Calculations on a Be-for-Ga substitution paired with a Fe-for-Ga substitution in GaN (charge -1, spin 5/2, about C1 symmetry, nucleus: Be with 4 N at 1.82 to 1.84 Å, part of the defect, 3.13 Å from the atom with the most spin) with r²SCAN on HSE06 geometries yield a ⁹Be isotropic hyperfine interaction constant a of -0.44 MHz, a ⁹Be anisotropic hyperfine parameter b (A∥ = a + 2b) of -0.35 MHz, a ⁹Be quadrupole coupling constant of -0.06 MHz and a site spin magnetisation (Voronoi-cell integration) of 0.013 electrons.

Calculations on Be on B's site next to C on N's site in h-BN (P63/mmc) (at the measured lattice, charge 0, spin 1, about C2v symmetry, nucleus: Be with 2 N at 1.51 Å and 1 C at 1.76 Å, part of the defect, 1.76 Å from the atom with the most spin) with PBEsol on HSE06 geometries (remark: the ground state is unsure) yield a ⁹Be isotropic hyperfine interaction constant a of -3.01 MHz, a ⁹Be anisotropic hyperfine parameter b (A∥ = a + 2b) of -2.83 MHz, a ⁹Be quadrupole coupling constant of -2.51 MHz and a site spin magnetisation (Voronoi-cell integration) of 0.171 electrons.

Calculations on a Be-for-Si substitution paired with an O interstitial in 4H-SiC (P6₃mc) (4H polytype, charge -1, spin 1/2, on the quasi-cubic site of Si, about Cs symmetry, nucleus: Be with 1 O at 1.78 Å and 3 C at 1.82 to 1.92 Å, part of the defect, 2.47 Å from the atom with the most spin) with PBEsol on HSE06 geometries yield a ⁹Be isotropic hyperfine interaction constant a of -1.66 MHz, a ⁹Be anisotropic hyperfine parameter b (A∥ = a + 2b) of -0.58 MHz, a ⁹Be quadrupole coupling constant of 1.34 MHz and a site spin magnetisation (Voronoi-cell integration) of 0.008 electrons.

Calculations on a Be-for-Ga substitution paired with an As vacancy defect in GaAs (charge +1, spin 1/2, about Cs symmetry, nucleus: Be with 3 As at 2.20 to 2.21 Å, part of the defect, 4.4 Å from the atom with the most spin) with r²SCAN on HSE06 geometries (remark: this charge is never the stable one) yield a ⁹Be isotropic hyperfine interaction constant a of -1.19 MHz, a ⁹Be anisotropic hyperfine parameter b (A∥ = a + 2b) of -0.21 MHz, a ⁹Be quadrupole coupling constant of 1.64 MHz and a site spin magnetisation (Voronoi-cell integration) of 0.031 electrons.